* magnesium scandium zirconium nitride (MgScZrN$_{3}$) (C2/m), neutral nitrogen vacancy ($\mathrm{V_{N}}$), N-rich regime: DFT-r2SCAN formation energy 3.46 eV
* L12 ZrPt$_{3}$, (111) surface plane, slab: large: DFT-r2SCAN E$_{ad}$ of F using r²SCAN -1.36 eV
* zirconium ruthenium telluride (ZrRuTe$_{2}$) (Pmna): DFT-r2SCAN net magnetization 0.00 Bohr magnetons per atom
* magnesium mercury zinc selenide (Mg$_{2}$HgZnSe$_{4}$) (I$\bar{4}$2m): r²SCAN+rVV10 net magnetization 0.00 Bohr magnetons per atom
* cadmium beryllium sulfide (CdBe$_{2}$S$_{3}$) (Cmc2$_{1}$): DFT-r2SCAN volume 17.4 Å³ per atom
* barium scandium titanium oxide (Ba$_{6}$Sc$_{2}$Ti$_{4}$O$_{17}$) (P6$_{3}$/mmc), (0001) surface plane: DFT-r2SCAN specific surface energy 0.84 J/m²
* Bi6RhThO8(NO3)8 (Cm), (001) surface: r²SCAN+rVV10 specific surface energy 0.15 J/m²
* AgBeAlTe3 (P21): DD-r²SCANH with spin-orbit coupling minimum direct energy gap less the fundamental gap with the dielectric-dependent hybrid DD-r²SCANH 0.30 eV